InAsS$_3$, two-dimensional (2D) nanosheet | DFT (r2SCAN) | electron affinity: 4.7 eV
tetragonal Al$_4$FeSc$_2$Ge$_2$ (I4/mmm) | PET-OMat-S (machine-learned potential) | elastic constant C44: 51.06 GPa | Poisson's ratio (Hill average): 0.235 | longitudinal speed of sound in a polycrystal: 6.305 km/s | transverse speed of sound in a polycrystal: 3.708 km/s | elastic Debye temperature: 473.6 K